Simulation summary

crystal & case & method & remark & result \\
\hline
(101)-oriented α-cristobalite SiO$_{2}$ with a single-silanol surface concentration of 4.9 × 10¹⁴ cm⁻² & C atom (in C8H21HfO4; bonded to 2 H, O and C; C-O 1.45 Å, C-C 1.51 Å) of reacted Hf(OEt)4 (turned into C8H21HfO4 (with H from the slab, on O)), at a coverage of 0.61/nm² & PBEsol ΔSCF on r2SCAN+rVV10 geometries & not checked against measurements; other products may be lower & core-level C 1s binding-energy shift (relative to C bonded to 2 H, O and C in gaseous Hf(OEt)4) 0.21 eV \\
hydroxylated α-Al2O3(0001), with 15.3 bridging OH per nm² & C atom (in a molecule with no bond to the surface; bonded to 3 H and C; one of 2 alike) of intact adsorbed tricarbonyl(2,3-dimethylbutadiene)ruthenium, coverage 0.73 per nm² & PBEsol ΔSCF on r2SCAN+rVV10 geometries & not checked against measurements & core-level C 1s binding-energy shift (relative to C bonded to 3 H and C in gaseous Ru(dmbd)(CO)3) -1.70 eV \\